{"compound": "MoOCl4 on unpassivated CoSi2(111), Si-Co-Si trilayer-terminated", "system": "coverage 0.91 per nm², intact", "method": "r2SCAN+rVV10", "remark": "partly dissociated, with a bond stretched by over 18%; at best metastable, as a reacted form is lower in r2SCAN+rVV10", "largest change in molybdenum-oxygen bond length on adsorption [Å]": 0.252}